## Y2GeTe7 (Cmm2)
r2SCAN+D4, from the optical spectrum results
plasma frequency of the Drude term: 5.16 eV

## AlSeBr (Pnma, #62)
r2SCAN+rVV10 results
mean atomic volume: 28 A^3/atom

## V3PN (Cmcm, #63)
r2SCAN+rVV10 results
formation energy per atom: -1.1 eV per atom

## Pb2Os(CN)6 (P-3, #147)
r2SCAN+rVV10 results
minimum optical vibrational frequency: 65 cm^-1
highest zone-centre vibrational frequency including the LO shift: 2181 cm^-1
total hyperbolic bandwidth: 90 cm^-1
frequency of the softest polar mode: 75 cm^-1

## TbW4C4 (I4/m, #87)
r2SCAN meta-GGA results
mean atomic volume: 13 A^3/atom

## LaYF6 (P-6, #174), temperature: 300
Boltzmann equation in PET-MAD, on a structure that the potential relaxed and DFT didn't results
proportion of lattice thermal conductivity due to interband phonon tunnelling at 300 K (Boltzmann transport, machine-learned interatomic potential): 6 %
proportion of heat-carrying phonon scattering due to 4-phonon interactions at 300 K (Peierls-Boltzmann equation, machine-learning force field): 5 %

## U3Fe3Sb4 (I-43d, #220)
r2SCAN meta-GGA results
magnetic moment: 0.0 μB/atom

## LaNiBiH2 (P63/mmc, #194)
r2SCAN meta-GGA results
crystallographic density Dx: 8.78 g/cc
energy above the convex hull of competing phases: 13 meV per atom
cohesive energy of the solid: 3.72 eV per atom
electronic density of states at the Fermi level N(EF): 0.11 per eV per atom

## ReBe2B (P-3m1, #164)
DFT (PBEsol) results
theoretical Eg: 0.0 eV

## Tb3As2S (Immm, #71)
r2SCAN meta-GGA results
r2SCAN product λ⟨ω²⟩ of EPC constant and mean square phonon frequency: 88 meV²
logarithmic average phonon frequency ω_log in r2SCAN: 16.5 meV

## K4CdAs2 (R-3m)
r2SCAN meta-GGA results
high-frequency relative permittivity: 4.73

## HgO2 (C2/m, #12)
r2SCAN with spin-orbit coupling results
signed inversion gap at the r2SCAN level (positive if normal, negative if inverted): 1.67 eV